{"formula": "monoclinic HfO2", "sg": "P21/c", "case": "In on Hf's site next to Nb on Hf's site, charge +1, spin 1/2, about C1 symmetry, nucleus: Hf with 7 O at 2.04 to 2.23 Å, 2.23 Å from the atom with the most spin", "xc": "r²SCAN on HSE06 geometries", "remark": "the isotropic part lacks core polarization", "isotropic hyperfine coupling constant of ¹⁷⁷Hf [MHz]": -14.2, "¹⁷⁷Hf dipolar HFC A_dip (A∥ = A_iso + 2A_dip) [MHz]": -0.63}